Simulation summary

formula & space group & system & functional & result \\
\hline
Mo & Im-3m & in shear on (110) along [001], other stresses relaxed & DFT-r2SCAN & lowest vibrational frequency of a small supercell strained 28% in shear (rigid translations removed, imaginary shown as negative) 2.52 THz \\
AlNi & Pm3̄m, no. 221 & compressed along the [110] axis, cell otherwise free to relax & DFT-r2SCAN & minimum phonon frequency over q-points commensurate with a small supercell at a compressive strain of 12% (excluding acoustic modes at Γ, imaginary given as negative) 2.45 THz \\